Calculated properties

The ligand transfer F* + Si(CH3)3(OCH3) → OCH3* + SiF(CH3)3, which hands OCH3 to a top Al atom (originally bonded to 3 O and 3 F) on fluorinated α-Al2O3 (0001) surface with an F coverage of 15.3 nm⁻² (1.37 nm² cell) was studied in rev-vdW-DF2//r²SCAN+rVV10 (remark: r2SCAN+rVV10 missed its lab check on barriers; a surface atom is also pulled from its site; the product has a lower form), where its overall activation energy with desorption included, taken as the largest climb from any state to a later one equals 2.55 eV.
The reaction N-TaCl4* + N2H4 → N-TaCl3(NHNH2)* + HCl (co-reactant's ligand exchange; following N-H* + TaCl5 → N-TaCl4* + HCl; the grafted Ta is bonded to one N of the surface; one surface proton has also moved) on (0001) face of β-Si3N4 bearing 6.0 NH2 and 6.0 NH per 100 Å² (1.50 nm² cell) was studied in r²SCAN+rVV10 (remark: this method missed its lab check on barriers; a higher saddle may lie on the way; other bonds change too; the path ends above the lowest product, and the step's own rise may be far lower), where its effective barrier with desorption included (largest climb from any state to a later one along the reaction path) equals 2.15 eV.
Within RPBE//r²SCAN+rVV10, the ligand transfer F* + Ga(CH3)3 → CH3* + GaF(CH3)2, which hands CH3 to a top Al atom (originally bonded to 4 F and 2 O) on amorphous-state AlOF (1.39 nm² cell) (remark: r2SCAN+rVV10 missed its lab check on barriers; a higher saddle may lie on the way; a lower path may exist; a more strongly bound state lies off this path; one site of one small amorphous model; the barrier may be largely the molecule's release from another site; the ligand ends on another atom; the starting site has a lower form) is found to have an overall activation energy with desorption included, taken as the largest climb from any state to a later one of 1.09 eV.
Within rev-vdW-DF2, inward migration of fluorine at the aluminum-terminated θ-CuAl2(001) surface (1.4 F atoms/nm², from its most stable site on the surface to that up to 2.15 Å deep) (remark: not checked against measurements; not fully relaxed) is found to have an Ea (overall, without ZPE) of 2.14 eV, a change in the energy barrier on including zero-point energy of -0.02 eV and a pre-exponential factor at 300 °C of 2.4e+12 s⁻¹.
The etch step (*Ge)2(*GeI)GeI → the surface without it + GeI2(g) (GeI2 leaving, with its neighbour's I; once the site has reacted with 1 I2) on clean p(2×2)-reconstructed Ge(100) surface with buckled dimers (1.28 nm² cell) was studied in r²SCAN+rVV10 (remark: this method missed its lab check on barriers; for the first to leave a perfect terrace; its electronic state is in doubt; the products lie above the transition state; the saddle covers only part of the step), where its overall activation energy with desorption included, taken as the largest climb from any state to a later one equals 4.22 eV.
The ligand transfer F* + AlH(CH3)2 → H* + AlF(CH3)2, which hands H to a top Zr atom (originally bonded to 5 F and 3 O) on fluorinated m-ZrO2(-111) with 18.0 F/nm² (1.33 nm² cell) was studied in r²SCAN+rVV10 (remark: this method missed its lab check on barriers; a higher saddle may lie on the way; a lower path may exist; the product has a lower form; the saddle may be that of another motion; the starting site has a lower form; the surface is metastable, as it has a lower form), where its overall activation energy with desorption included, taken as the largest climb from any state to a later one equals 2.47 eV.
Within BEEF-vdW on rescaled rev-vdW-DF2 geometries, inward diffusion of O at the Ti(0001) surface (1.9 O atoms/nm², from its most stable site up to 2.15 Å deep to that 2.15 to 4.3 Å deep) (remark: the same calculation in rev-vdW-DF2 missed its lab check; magnetic, but relaxed without spin; a lower route may have been missed) is found to have an Ea (overall, without ZPE) of 1.41 eV.
The ligand transfer F* + SiHCl(CH3)2 → H* + SiFCl(CH3)2, which hands H to a top Hf atom (originally bonded to 5 F and 3 O) on fluorinated monoclinic HfO2(-111), with 18.3 F per nm² (1.31 nm² cell) was studied in rev-vdW-DF2//r²SCAN+rVV10 (remark: r2SCAN+rVV10 missed its lab check on barriers; the product has a lower form; the starting site has a lower form; the surface is metastable, as it has a lower form), where its overall activation energy with desorption included, taken as the largest climb from any state to a later one equals 1.28 eV.
Within rev-vdW-DF2, inward diffusion of B at the Si-terminated MnP-structured RhSi(011) surface (axes b < a < c, 1.3 B atoms/nm², from its most stable site on the surface to that up to 2.15 Å deep) (remark: not checked against measurements) is found to have an Ea (overall, without ZPE) of 0.67 eV, a change in the energy barrier on including zero-point energy of 0 eV and a pre-exponential factor at 300 °C of 4.3e+12 s⁻¹.
Within ωB97M-V//r²SCAN+rVV10, the ligand transfer F* + BCl3 → Cl* + BFCl2, which hands Cl to a top In atom (originally bonded to 6 F) on InF3(01-12) (1.17 nm² cell) (remark: r2SCAN+rVV10 missed its lab check on barriers; a lower path may exist; a more strongly bound state lies off this path; the saddle may be that of another motion) is found to have an overall activation energy with desorption included, taken as the largest climb from any state to a later one of 0.31 eV.
The ligand transfer F* + Hacac → acac* + HF, which hands acac to a top Sc atom (originally bonded to 5 F) on 5-coordinated surface site of ScF3 (100) (1.62 nm² cell) was studied in rev-vdW-DF2//r²SCAN+rVV10 (remark: r2SCAN+rVV10 missed its lab check on barriers; a higher saddle may lie on the way; a lower path may exist; a more strongly bound state lies off this path), where its overall activation energy with desorption included, taken as the largest climb from any state to a later one equals 1.00 eV.
The reaction O-H* + O-Y(MeCp)2* → (O)2Y(MeCp)* + MeCpH (later ligand exchange; following O-H* + Y(MeCp)3 → O-Y(MeCp)2* + MeCpH; the grafted Y is bonded to one O and one OH of the surface) on non-crystalline SiO2 bearing 4.1 surface OH groups per nm² (1.45 nm² cell) was studied in RPBE//r²SCAN+rVV10 (remark: r2SCAN+rVV10 missed its lab check on barriers; one patch of a glass that a learned potential made; the path ends above the lowest product, and the step's own rise may be far lower), where its effective barrier with desorption included (largest climb from any state to a later one along the reaction path) equals 0.83 eV.
The ligand transfer F* + SiBr(CH3)3 → Br* + SiF(CH3)3, which hands Br to a top La atom (originally bonded to 9 F) on LaF3(0001) slab (1.33 nm² cell) was studied in rev-vdW-DF2//r²SCAN+rVV10 (remark: r2SCAN+rVV10 missed its lab check on barriers; a more strongly bound state lies off this path; includes a rearrangement after desorption), where its overall activation energy with desorption included, taken as the largest climb from any state to a later one equals 0.77 eV.
The ligand transfer F* + Hhfac → hfac* + HF, which hands hfac to a top Ga atom (originally bonded to 3 F and 2 O) on fluorinated β-Ga2O3(010), with 11.6 F per nm² (1.37 nm² cell) was studied in ωB97M-V//r²SCAN+rVV10 (remark: r2SCAN+rVV10 missed its lab check on barriers; a lower path may exist; a more strongly bound state lies off this path; the surface is metastable, as it has a lower form), where its overall activation energy with desorption included, taken as the largest climb from any state to a later one equals 0.86 eV.
near-surface diffusion of Cl deeper into Al/Ru-terminated RuAl(110) (1.3 Cl atoms/nm², from its most stable site on the surface to that 2.15 to 4.3 Å deep) was studied in BEEF-vdW on rescaled rev-vdW-DF2 geometries (remark: not checked against measurements; the saddle leads to a state with a displaced host atom), where its Ea (overall, without ZPE) equals 6.88 eV.
Within RPBE//r²SCAN+rVV10, the etch step (*C)3Si• + Cl2(g) → (*C)3SiCl + Cl(g) (the dangling bond taking Cl from Cl2) on 4H-SiC(0001), with one H on each top Si atom (0.98 nm² cell) (remark: r2SCAN+rVV10 missed its lab check on barriers; no saddle was found; on the hexagonally stacked one of this polytype's two terraces; semilocal DFT tends to lower or remove radicals' barriers) is found to have an effective barrier (largest energy rise from an earlier to a later state along the pathway, including desorption) of 0.11 eV.
Within r²SCAN+rVV10, the etch step *OH + *OH → *O + H2O(g) (H2O forming from OH and a neighbouring OH; once the site has reacted with 2 HF) on clean bixbyite In2O3(111) surface (1.78 nm² cell) (remark: not checked against measurements; a better way to the gas may need less; the initial surface may have a lower form) is found to have an effective barrier (largest energy rise from an earlier to a later state along the pathway, including desorption) of 2.84 eV.
outward diffusion of O at the Al-terminated γ-TiAl(110) surface (indices of the four-atom cell, the most weakly bound atom of an adsorbed layer of 10.2 O atoms/nm² (7 per cell), with the others left on the surface, from its most stable site 2.15 to 5 Å deep to that up to 2.15 Å deep) was studied in RPBE on rescaled rev-vdW-DF2 geometries (remark: not checked against measurements), where its Ea (overall, without ZPE) equals 0.96 eV.
Within r²SCAN+rVV10 on rescaled rev-vdW-DF2 geometries, inward diffusion of C at the Si/Ti-terminated C54-TiSi2(131) surface (axes a < b < c, 1.4 C atoms/nm², from its most stable site up to 2.15 Å deep to that 2.15 to 4.3 Å deep) (remark: not checked against measurements; a host atom moved far off its site) is found to have an Ea (overall, without ZPE) of 1.45 eV.
The ligand transfer F* + Hacac → acac* + HF, which hands acac to a top Li atom (originally bonded to 5 F) on LiF(100) (1.18 nm² cell) was studied in ωB97M-V//r²SCAN+rVV10 (remark: r2SCAN+rVV10 missed its lab check on barriers; a higher saddle may lie on the way; a lower path may exist; includes a rearrangement after desorption; the barrier may be largely the molecule's release from another site; the saddle may be that of another motion), where its overall activation energy with desorption included, taken as the largest climb from any state to a later one equals 2.13 eV.
N diffusion into the Al-terminated Al3Ti(110) surface (the most weakly bound atom of an adsorbed layer of 5.7 N atoms/nm² (4 per cell), with the others left on the surface, from its most stable site up to 2.15 Å deep to that 2.15 to 5 Å deep) was studied in r²SCAN+rVV10 on rescaled rev-vdW-DF2 geometries (remark: not checked against measurements; a lower route may have been missed), where its Ea (overall, without ZPE) equals 1.27 eV.
inward diffusion of F at the Mo(111) surface (1.9 F atoms/nm², from its most stable site on the surface to that up to 2.15 Å deep) was studied in BEEF-vdW on rescaled rev-vdW-DF2 geometries (remark: not checked against measurements), where its Ea (overall, without ZPE) equals 5.82 eV.
The reaction Si-H* + Mn(iPr-amd)2 → Si-Mn(iPr-amd)* + HiPr-amd (ligand exchange on a hydrogen-ended surface; iPr-amd = N,N'-diisopropylacetamidinato) on Si(100)-(2×1), with one H on each dimer atom (1.18 nm² cell) was studied in rev-vdW-DF2//r²SCAN+rVV10 (remark: not checked against measurements), where its overall reaction barrier, maximum energy rise from any state to a subsequent state, including product desorption equals 1.48 eV.
Within BEEF-vdW on rescaled rev-vdW-DF2 geometries, inward diffusion of O at the Rh(111) surface (the most weakly bound atom of an adsorbed layer of 14.2 O atoms/nm² (8 per cell), with the others left on the surface, from its most stable site up to 2.15 Å deep to that 2.15 to 4.3 Å deep) (remark: not checked against measurements) is found to have an Ea (overall, without ZPE) of 1.56 eV.